compound & space group & case & method & mean width of the phonons, as a share of their frequency, in r2SCAN at 300 K [%] & share of the lattice thermal conductivity that is tunnelling between modes in r2SCAN at 300 K [%] \\
\hline
PtSe & P42/mbc & temperature: 300 & Boltzmann equation in r²SCAN & 0.4 & 2.00 \\